[r2SCAN] orthorhombic ScZrFe10 [Pmmm]: bare plasma frequency ω_pl = 4.24 eV, root mean square (RMS) electron velocity on the Fermi surface = 4.40 ×10⁵ m/s, resistivity–mean free path product (ρλ) = 13.6 ×10⁻¹⁶ Ω m², minimum plasma energy ħω_p = 3.85 eV, ω_p,max = 4.72 eV, resistivity–mean free path product along the best axis = 10.4 ×10⁻¹⁶ Ω m²